Simulation summary

HgZn3Te4 (P3m1) by PET-OMat-S+D3(BJ) (machine-learned potential) (remark: without LO-TO splitting) -> highest optical phonon frequency at Γ 193 1/cm